First-principles data

At the TASK on r²SCAN geometries level, In2O3 (Ia-3) with Br on 2.08% of the O sites (9.5×10²⁰ cm⁻³) (periodic array of neutral dopants, at the undoped r2SCAN lattice, no spin-orbit coupling) (remark: the same calculation in HSE06 missed its lab check) shows a Fermi energy measured from the top of the valence band of 3.748 eV, an optical band gap widening of 1.094 eV, an optical effective mass of electrons m*_opt of 0.398 mₑ and a bare free-carrier plasmon energy of 1.82 eV.
According to LAK on r²SCAN geometries, Zn2SnO4 (P4122) with H on 3.12% of the O sites (1.5×10²¹ cm⁻³) (periodic array of neutral dopants, site beside 3 Zn and 1 Sn, at the undoped r2SCAN lattice, site symmetry 1, no spin-orbit coupling) (remark: the same calculation in HSE06 missed its lab check; the Fermi level is uncertain) has a Fermi energy measured from the top of the valence band of 3.601 eV and an optical band gap widening of 1.333 eV.
At the TASK on r²SCAN geometries level, Zn2SnO4 (P4122):Mo_Zn 6.25%, 1.5×10²¹ cm⁻³ (r2SCAN cell dimensions of the dopant-free crystal, periodic neutral dopants on 6-coordinate sites with O ligands, spin-orbit effects excluded) (remark: the same calculation in HSE06 missed its lab check) shows a Fermi energy measured from the top of the valence band of 4.179 eV, an optical band gap widening of 1.274 eV, an optical effective mass of electrons m*_opt of 0.505 mₑ and a bare free-carrier plasmon energy of 2.05 eV.
According to HSE06 on r²SCAN geometries, Y_Sr-doped cubic SrTiO3 (Pm-3m) at 12.5% Sr-site occupancy (2.1×10^21 cm^-3) (regularly spaced neutral dopants, constrained to the pristine r2SCAN cell, no SO coupling) (remark: this method missed its lab check; forms that distort the whole host were lower) has a Fermi energy measured from the top of the valence band of 3.723 eV, an optical effective mass of electrons m*_opt of 0.736 mₑ and a bare free-carrier plasmon energy of 1.98 eV.
According to r2SCAN meta-GGA, rutile GeO2 (P42/mnm) with Cl at 1.04% of the O positions and a dopant density of 7.5 × 10²⁰ /cm³ (regularly spaced neutral dopants, constrained to the pristine r2SCAN cell, no SO coupling) (remark: the same calculation in HSE06 missed its lab check) has a Fermi energy measured from the top of the valence band of 3.323 eV, an optical band gap widening of 1.022 eV, an optical effective mass of electrons m*_opt of 0.421 mₑ and a bare free-carrier plasmon energy of 1.56 eV.
According to LAK on r²SCAN geometries, β-Ga2O3 (C2/m) with Ti on 1.67% of the Ga sites (6.3×10²⁰ cm⁻³) (periodic array of neutral dopants, site beside 6 O, at the undoped r2SCAN lattice, no spin-orbit coupling) (remark: the same calculation in HSE06 missed its lab check; dopant states pin the Fermi level, so the carrier count is an estimate) has a Fermi energy measured from the top of the valence band of 3.462 eV and an optical band gap widening of 0.219 eV.
At the TASK on r²SCAN geometries level, Ge_B-doped cubic BN (F-43m) at 6.25% B-site occupancy (5.3×10^21 cm^-3) (regularly spaced neutral dopants, constrained to the pristine r2SCAN cell, no SO coupling) (remark: the same calculation in HSE06 missed its lab check; the Fermi level is uncertain) shows a Fermi energy measured from the top of the valence band of 6.298 eV.
According to HSE06 on r²SCAN geometries, ZnTe (space group F-43m) doped with 5.6×10²⁰ cm⁻³ Al occupying 3.12% of the Zn sublattice (neutral dopant repeated periodically, cell clamped at the dopant-free r2SCAN+rVV10 lattice, SO coupling ignored) (remark: this method missed its lab check; the sampled k-points may miss some valleys) has a Fermi energy measured from the top of the valence band of 2.865 eV, an optical band gap widening of 0.648 eV, an optical effective mass of electrons m*_opt of 0.248 mₑ and a bare free-carrier plasmon energy of 1.76 eV.
According to HSE06 on r²SCAN geometries, BAs (space group F-43m) doped with 5.7×10²⁰ cm⁻³ Sn occupying 1.56% of the B sublattice (regularly spaced neutral dopants, constrained to the pristine r2SCAN cell, no SO coupling) (remark: this method missed its lab check) has a Fermi energy measured from the top of the valence band of 1.923 eV, an optical effective mass of electrons m*_opt of 0.328 mₑ and a bare free-carrier plasmon energy of 1.55 eV.
At the TASK on r²SCAN geometries level, MgZnO2 (Pmc21) with 6.25% of the O sites occupied by F (2.6×10²¹ cm⁻³) (ordered alloy, periodic array of neutral dopants, site beside 2 Mg and 2 Zn, at the undoped r2SCAN lattice, site symmetry m, no spin-orbit coupling) (remark: the same calculation in HSE06 missed its lab check; another form is close in energy, and other methods may prefer it) shows a Fermi energy measured from the top of the valence band of 5.014 eV, an optical band gap widening of 1.262 eV, an optical effective mass of electrons m*_opt of 0.603 mₑ and a bare free-carrier plasmon energy of 2.46 eV.
According to LAK on r²SCAN geometries, R3m InGaZnO4 with 2.78% of the O atoms replaced by Br (1.4×10²¹ cm⁻³) (Ga and Zn in separate layers, periodic neutral dopants, site beside 1 Ga and 3 Zn, undoped r2SCAN lattice, site symmetry m, no SOC) (remark: the same calculation in HSE06 missed its lab check) has a Fermi energy measured from the top of the valence band of 3.464 eV, an optical band gap widening of 1.497 eV, an optical effective mass of electrons m*_opt of 0.465 mₑ and a bare free-carrier plasmon energy of 2.01 eV.
At the TASK on r²SCAN geometries level, BP (space group F-43m) doped with 6.7×10²⁰ cm⁻³ Si occupying 1.56% of the B sublattice (regularly spaced neutral dopants, constrained to the pristine r2SCAN cell, no SO coupling) (remark: the same calculation in HSE06 missed its lab check) shows a Fermi energy measured from the top of the valence band of 1.626 eV, an optical effective mass of electrons m*_opt of 0.356 mₑ and a bare free-carrier plasmon energy of 1.61 eV.